reduced-density amorphous InGaZnO4 (ρ = 5.53 g cm⁻³), Ga atom (bonded to 5 O at 1.86 to 2.13 Å), undefected host, quenched structure no. 3; LAK on r2SCAN geometries (remark: such values missed their lab check; a learned potential made the glass); gallium-71 quadrupolar coupling C_Q: 16.0 MHz